Computed values

[PBEsol] monoclinic (P21/c) Hf0.5Zr0.5O2 with Er on 6.25% of the cation sites and compensating vacancies on 1.56% of the O sites, clamped to the polar phase's (001) plane at +2% biaxial strain, in its own lowest orientation, one quasi-random Hf15Zr15Er2O63 cell (remark: not checked against measurements): relative energy (polar Pca2_1 film = 0) = -78.4 meV per formula unit